Calculated properties

formula  space group  system  theory  result
C18H16N2O4  P-1, no. 2  -2% biaxial strain in the (100) plane  rVV10  theoretical direct band gap 2.566 eV
Mn2FeCoC4  I-4, no. 82  -  DFT (r2SCAN)  net spin moment 0.39 μB per atom